Task: estimate the PBE0-D3(BJ)/SMD//B3LYP-D4 with no outer waters result for the aqueous equilibrium [Cr(H2O)6]³⁺ + C6H5O7³⁻ ⇌ [Cr(C6H5O7)(H2O)3] + 3 H2O (ligand, in any protonation state: citrate) (remark: the same calculation in ωB97M-V/SMD missed its lab check; the method's mean absolute error on like measurements is 8.8 log units).
Answer: binding constant expressed as log10 K at 25 °C 42.7